ScYB4 in Immm, No. 71 was studied in DFT-PBEsol, where its mean distance from Y to its 12 nearest neighbours equals 2.610 Å.